Calculated properties

formula & space group & system & theory & remark & result & experimental value \\
\hline
Ni₂Cu₃ intermetallic & No. 12 & - & GGA-PBE & doubtful & average DOS within approximately ±0.2 eV of the Fermi level 0.767 states/eV per atom & - \\
Bi3Sb3Se4Te5 & P1 & neutral Se interstitial, 30-atom cell, from the pure elements & PET-OMAD-S+D3(BJ) (machine-learned potential) & - & energy of formation 1.00 eV & - \\
SnPtSe4 & C2/m & sheet, 2 layers & rev-vdW-DF2 & - & average distance from each atom to its closest neighbor 2.569 Å; distance between the outermost atomic planes 8.704 Å; average interlayer spacing 5.662 Å & - \\
In₆PAs₃Sb₂ & No. 156 & neutral Va_As (site 1 of 3), 36-atom cell, from the pure elements & GGA-PBE & doubtful & energy of formation 0.45 eV & - \\
rock-salt CaTe & Fm-3m & (001) surface, 12.6 Å film & HSE & - & ionization potential 5.14 eV & - \\
TiVO4 & Cmmm & (010) surface, 6.4 Å film & r²SCAN & - & largest on-site spin moment 0.779 μ_B & - \\
ordered In₀.₈Al₀.₂As & No. 160 & Cd_In (site 2 of 4), 25% Cd & GGA-PBE & - & a-axis lattice constant 4.277 Å; lattice parameter c 53.36 Å; mean distance between the dopant and its 4 nearest neighbours 2.669 Å; per-atom volume change ΔV/V0 -0.585 % & - \\
ordered AlP₀.₅Sb₀.₅ & No. 115 & neutral Cuᵢ, 32-atom cell, from the pure elements & GGA-PBE & - & energy of formation 1.50 eV & - \\
magnesium cadmium zinc telluride (Mg₂Cd₂ZnTe₅) & No. 8 & neutral Zn_Cd (site 1 of 2), 30-atom cell, from the pure elements & PBEsol+D3 & doubtful: it includes the strain energy of another functional's geometry & energy of formation 0.31 eV & - \\
In2GaAlSb4 & Cm & (010) surface, 9.1 Å film & GGA-PBE & - & surface formation energy 0.39 J/m2 & - \\
hafnium zirconium tantalum selenide (HfZrTaSe₆) & - & neutral Va_Se (next to 1 Hf and 2 Zr) in a sheet, 27-atom cell, from the pure elements & r²SCAN & - & energy of formation 3.02 eV & - \\
Ti & P6/mmm & (11-20) surface, 4.6 Å film & LDA & - & work function φ 3.88 eV & Ti (hcp, P63/mmc): work function 4.33 eV \\
anti-CdI2-type Ag₂O(11-20) & - & 7.7 Å film & GGA-PBEsol & - & work function φ 5.17 eV & - \\
AlPO4 & I-4 & (100) surface, 10.1 Å film & HSE06@PBE & - & ionization potential 9.74 eV & - \\
Cd₂HgS₂Te(11-20) & No. 156 & 6.4 Å film & r²SCAN & - & surface formation energy 0.29 J/m2 & - \\
gallium arsenide (GaAs) & No. 156 & Al_Ga, 1 in 18 & PET-OMat-S (machine-learned potential) & - & substitution energy E_sub -0.29 eV & - \\